{"compound": "ZrCu₅/O-terminated diamond(110) contact", "method": "r²SCAN with HSE06 band edges", "remark": "this method failed its lab check", "n-type barrier height [eV]": 4.08, "p-type barrier height [eV]": 1.22}
{"compound": "a-Nd₀.₉Sc₀.₁O₁.₅/GaN insulator-semiconductor interface", "method": "r²SCAN with hybrid band edges", "remark": "a learned potential made the glass; this method failed a lab check: barrier for electrons; 4f levels left out", "electron injection barrier [eV]": 1.665}
{"compound": "Ag(111) on MgF2(110) (rutile structure)", "method": "r²SCAN+rVV10", "remark": "this method failed a lab check: a work of adhesion's change between two substrates", "work of separation [J m⁻²]": 0.49, "adhesion work (no more than twice the surface energy of the metal) [J m⁻²]": 0.49, "contact angle [deg]": 127}
{"compound": "YPtSb(110) (F4̄3m) on CdS(110) (F4̄3m)", "method": "r²SCAN+rVV10", "work of separation [J m⁻²]": 1.13, "shortest interfacial contact distance [angstrom]": 2.57, "interface dipole Δ [eV]": -0.90}
{"compound": "a-Al₀.₉Er₀.₁O₁.₅/InAlAs₂ insulator-semiconductor interface", "method": "r²SCAN with hybrid band edges", "remark": "a learned potential made the glass; this method failed its lab check; 4f levels left out", "electron injection barrier [eV]": 2.057, "hole injection barrier [eV]": 3.732}
{"compound": "Pm-3m YbPd(110) on Pnma YScO3(001)", "method": "r²SCAN+rVV10", "shortest interfacial contact distance [angstrom]": 2.18, "interface dipole Δ [eV]": 0.15}
{"compound": "V₂AlC(0001) (P6₃/mmc) on SrTiO₃(110) (Pm3̄m)", "method": "r²SCAN+rVV10", "remark": "this method failed a lab check: work of separation", "work of separation [J m⁻²]": 2.46}
{"compound": "La₂BiO₂(101) (I4/mmm) on Nb₂O₅(001) (C2/c)", "method": "r²SCAN+rVV10", "remark": "this method failed a lab check: work of separation", "work of separation [J m⁻²]": 1.22}
{"compound": "BiOI(001) (P4/nmm)/Ag₂SeO₄(011) (Fddd) junction", "method": "r²SCAN+rVV10 with HSE06 band edges", "valence band lineup (BiOI measured from Ag₂SeO₄) [eV]": -0.82}
{"compound": "FeB₄/4H-SiC(0001) contact", "method": "r2SCAN", "interface energy [J m⁻²]": 2.04}
{"compound": "B in place of Si at the interface of TiC(111) on 4H-SiC(000-1)", "system": "3.05×10¹⁴ per cm²", "method": "HSE06", "remark": "the reference site may not be converged; a lone dopant may differ; an idealized interface; the same calculation in r2SCAN failed its lab check on Si and Ge", "impurity segregation energy at the interface with respect to the 4H-SiC bulk [eV]": -1.92}
{"compound": "CoSi₂/Si(001) contact, with Zn segregation", "method": "r2SCAN", "interface energy [J m⁻²]": 1.24}